Simulation summary

rev-vdW-DF2 run on CH2N4 (space group P1) finished: average volume per atom = 10.2 A^3/atom
HSEsol+SOC run on InRu4Lu5 (space group P4/mmm) finished: average volume per atom = 19.1 A^3/atom
PET-MAD-S 1.6 (machine-learned potential) run on VNb2TaSi4 (space group Pmmm), at 12 GPa finished: average volume per atom = 13.9 A^3/atom
MS2 run on ordered ZnS0.2Te0.8 (space group R-3m) finished: average volume per atom = 21.2 A^3/atom